Crystal, Symmetry, Method, "Absorption cross section per particle volume (C_abs/V) for a small sphere immersed in water, 400 to 700 nm [μm²/μm³]", "Absorption cross section per particle volume (C_abs/V) for a small sphere immersed in water, 700 to 1350 nm [μm²/μm³]"
Ca5Ag2Bi5, No. 12, r²SCAN+rVV10, 13, 3.7
CaAgSn2, I4/mmm, DFT-r2SCAN, 13, 2.4
Au7Zn2Al2, No. 44, DFT-r2SCAN, 15, 2.5
CaHfTiIr2, No. 119, DFT-r2SCAN, 14, 7.2
Ag3Sc2GeSe6, No. 12, DFT-r2SCAN, 6.9, 4.1
Rh5Zn4In, No. 123, DFT-r2SCAN, 19, 7.8
In3Al, P4/mmm, DFT-r2SCAN, 2.4, 0.67
BaZn2Al2, No. 139, DFT-r2SCAN, 15, 6.1
Na2ZrSnSe4, No. 10, r²SCAN+rVV10, 10, 2.0
CaCu4Al6, P-6m2, DFT-r2SCAN, 11, 3.7
PdPt2B2, No. 9, DFT-r2SCAN, 12, 5.4
Ca2Pd4CuGa3, No. 115, DFT-r2SCAN, 27, 4.2
BaCu4Ge2, Cmmm, DFT-r2SCAN, 24, 9.7
KSrF4, No. 141, DFT-r2SCAN, 4.4, 25
V2Rh3Ir3, No. 187, DFT-r2SCAN, 5.4, 2.1
Pd5SnBi, No. 123, DFT-r2SCAN, 19, 4.0
LaPt3Sb, No. 107, DFT-r2SCAN, 15, 5.4
Mg2Pt2Sn, No. 71, DFT-r2SCAN, 22, 8.0
BaPt5Sn2, Immm, DFT-r2SCAN, 21, 5.1
Pa2BeB10, No. 55, DFT-r2SCAN, 12, 7.2
Nb3Zn3C, No. 227, DFT-r2SCAN, 13, 4.8
HfTiSbP, No. 186, DFT-r2SCAN, 12, 5.8
Ba2Ni, P42/mnm, DFT-r2SCAN, 31, 6.1
Mg4NiIn, No. 15, DFT-r2SCAN, 12, 3.2